First-principles data

Q: What does DFT (r2SCAN) give for RbCuAm2S4 [Cmcm]?
A: The states at the Fermi level is 0.61 per eV per atom.

Q: What does DFT (r2SCAN) give for Zr2Cu2Ga [P4/mbm]?
A: The states at the Fermi level is 0.64 per eV per atom.

Task: estimate the DFT (r2SCAN) result for TiVB [Cmcm].
Answer: states at the Fermi level 0.75 per eV per atom

Task: estimate the DFT (r2SCAN) result for Ag9Ga2Sn [P4/mmm].
Answer: states at the Fermi level 0.31 per eV per atom